DFT results

- Pd4AgAu3 (R-3m): DFT-LDA (remark: doubtful: it includes the strain energy of another functional's geometry) energy of mixing from PdAg and PdAu in the R-3m structure -11.02 meV/atom